DFT results

Compound  Space group  Method  Free-carrier plasma frequency [eV]  rms electron group velocity at EF [×10⁵ m/s]  Bulk resistivity × electron mean free path [×10⁻¹⁶ Ω m²]  Lowest free-carrier plasma energy [eV]  ħω_p (max) [eV]  Resistivity–mean free path product along the best axis [×10⁻¹⁶ Ω m²]
NbV4Mn5  P4/mmm  r²SCAN  2.46  2.45  25.4  0.58  2.98  17.4